Calculated properties

Calculations on the carbon–platinum complex (C_i–Pt_Si) in diamond cubic Si (charge +1, Cs symmetry, local vibrational mode: the highest of 2) with r²SCAN yield a harmonic wavenumber of 1011 cm-1, a harmonic wavenumber (64-site cell, one k-point) of 1000 cm-1 and a harmonic wavenumber (¹³C in place of ¹²C at the defect's C) of 977 cm-1.